Computed values

- pekovite (B₂O₈Si₂Sr): DFT-r2SCAN B_0 98 GPa
- O₅Ti₂Y (Pmn2₁, no. 31), gap: HSE06, wavelength: 589, thickness: 500: r²SCAN+U with independent particles and HSE06's gap, at long wavelengths static refractive index in the independent-particle approximation 2.12, Δn(ω→0) in the IPA 0.101
- BaMgO₆SrTe (F4̄3m, no. 216): r²SCANh calculated band gap 4.20 eV
- Cu₃LiSi (Cmcm, no. 63): DFT-r2SCAN B_0 125 GPa
- Co4GaSn3 (R3): DFT-r2SCAN volume 14.8 Å³ per atom
- paracostibite (CoSSb): DFT-r2SCAN crystallographic density D_x 7.01 g/cc, energy relative to competing phases -7 meV per atom, atomization energy per atom 3.78 eV per atom [observed: density = 6.9 g/cm³ (paracostibite, natural mineral, measured density)]
- YMnSi (Pnma): DFT-r2SCAN formation enthalpy -0.66 eV per atom
- cubic GeSe(1 1 1) slab: DFT-r2SCAN (remark: perhaps lowered by a distortion) surface energy 0.19 J/m²
- BaBe₂N₂ (I4/mcm, no. 140): AFQMC on cohesion (against r²SCAN+rVV10) ΔE_coh (AFQMC − DFT) -0.24 eV per atom
- hexagonal perovskite Cl₃CsMg: DFT-r2SCAN shear modulus G 8 GPa, tensile modulus 21 GPa
- RbInBr2 (R-3m): AFQMC on the volume (with the RPA's size correction) B_0 (AFQMC) 20.9 GPa, volume from auxiliary-field quantum Monte Carlo 37.89 Å³ per atom, auxiliary-field quantum Monte Carlo correction to the volume 0.1 %
- ScGeSe3 (Cmc21): HSE06+D3 magnetic moment per atom 0.00 μB/atom